compound	symmetry	system	theory	remark	result
Cs4Au7Sn2	R-3m	-	DFT-r2SCAN	-	electronic DOS in a window of about ±0.4 eV centered on the Fermi energy 0.258 states/eV per atom
IrRu3Rh6Ni2Al12	Fmm2	-	optB86b-vdW	-	electronic DOS in a window of about ±0.4 eV centered on the Fermi energy 0.297 states/eV per atom
TaMoN2	P3m1	neutral N vacancy (site 3 of 4), 32-atom cell	vdW-DF-C09	-	electronic DOS in a window of about ±0.4 eV centered on the Fermi energy 0.337 states/eV per atom
ZrTiN2	R-3m	neutral N vacancy (next to 3 Ti and 3 Zr), 32-atom cell	optB88-vdW	-	electronic DOS in a window of about ±0.4 eV centered on the Fermi energy 0.373 states/eV per atom
bcc tungsten	-	-	revPBE	-	electronic DOS in a window of about ±0.4 eV centered on the Fermi energy 0.452 states/eV per atom
Fe3Sn	Fm-3m	As substituting for Sn, 1 in 8	DFT (LDA)	-	electronic DOS in a window of about ±0.4 eV centered on the Fermi energy 0.933 states/eV per atom; degree of spin polarisation around E_F -24.34 %; M_tot per cell 45.85 μ_B; maximum local spin moment 2.535 μ_B
titanium monosilicide	Cmmm	neutral Si-on-Ti antisite (SiTi), 32 atoms/cell	DFT-PBEsol	-	electronic DOS in a window of about ±0.4 eV centered on the Fermi energy 0.602 states/eV per atom
MoSi7C8	R3m	N substitutional on C (NC) (site 5 of 8), doped with 12.5% nitrogen	TPSS	-	electronic DOS in a window of about ±0.4 eV centered on the Fermi energy 0.216 states/eV per atom
Ta2Si3C5	R3m	Ga substitutional on Si (GaSi) (site 3 of 3), doped with 16.7% gallium	WC	-	electronic DOS in a window of about ±0.4 eV centered on the Fermi energy 0.267 states/eV per atom
alpha-tantalum hemicarbide	-	W substitutional on Ta (WTa), substitution level 1/18	DFT-PBEsol	-	electronic DOS in a window of about ±0.4 eV centered on the Fermi energy 0.293 states/eV per atom
PbSnSSe	P3m1	As substitutional on Se (AsSe), substitution level 1/9	DFT (LDA)	-	electronic DOS in a window of about ±0.4 eV centered on the Fermi energy 0.132 states/eV per atom
B2 AuZn	-	neutral Zn monovacancy (VZn), 32 atoms/cell	DFT-r2SCAN	-	electronic DOS in a window of about ±0.4 eV centered on the Fermi energy 0.236 states/eV per atom
Ta2TeSe2S	P3m1	-	DFT (LDA)	-	electronic DOS in a window of about ±0.4 eV centered on the Fermi energy 0.532 states/eV per atom
WMoGeSi3	Cm	-	rVV10	-	electronic DOS in a window of about ±0.4 eV centered on the Fermi energy 0.159 states/eV per atom
TaWS3Se	P3m1	Nb substituting for Ta, 25% Nb	DFT-PBE	-	electronic DOS in a window of about ±0.4 eV centered on the Fermi energy 0.350 states/eV per atom
Ta3CrTe4Se4	-	2D sheet	DFT (LDA)	not the ground state	electronic DOS in a window of about ±0.4 eV centered on the Fermi energy 0.496 states/eV per atom; degree of spin polarisation around E_F 21.11 %; maximum local spin moment 2.225 μ_B; alloy formation energy referenced to the corresponding Ta3CrSe8 and Ta3CrTe8 sheets 14.16 meV per atom
Heusler MnFe2Al	-	Zn substitutional on Fe (ZnFe), substitution level 1/16	DFT-r2SCAN	not the ground state	electronic DOS in a window of about ±0.4 eV centered on the Fermi energy 0.913 states/eV per atom; degree of spin polarisation around E_F -42.75 %; M_tot per cell 57.99 μ_B; maximum local spin moment 2.770 μ_B
Sn2Si4C5Ge	Cm	-	PBEsol+D3(BJ)	-	electronic DOS in a window of about ±0.4 eV centered on the Fermi energy 0.091 states/eV per atom
Li6PtPb2	P-62m	Ge substitutional on Pb (GePb), substitution level 1/6	DFT-PBEsol	doubtful	electronic DOS in a window of about ±0.4 eV centered on the Fermi energy 0.258 states/eV per atom
TaNbCN	P3m1	F substituting for N, under -2.4% of biaxial strain in the (0001) plane (on the ordered crystal's own axes), 11.1% F	DFT-PBE	-	electronic DOS in a window of about ±0.4 eV centered on the Fermi energy 0.507 states/eV per atom
Fe4Ni	Fmmm	-	DFT-PBE	-	electronic DOS in a window of about ±0.4 eV centered on the Fermi energy 0.978 states/eV per atom; degree of spin polarisation around E_F -6.15 %; maximum local spin moment 2.438 μ_B
Zr3C2N	P6322	-	DFT-PBE	-	electronic DOS in a window of about ±0.4 eV centered on the Fermi energy 0.310 states/eV per atom
NbW2MoSe8	P-6m2	Bi substitutional on W (BiW), doped with 12.5% bismuth	r²SCAN+D3(BJ)	-	electronic DOS in a window of about ±0.4 eV centered on the Fermi energy 0.300 states/eV per atom
YBa2Cu3O7	Pmmm	neutral Cu vacancy (site 1 of 2), 26-atom cell	DFT-PBE	doubtful	electronic DOS in a window of about ±0.4 eV centered on the Fermi energy 0.431 states/eV per atom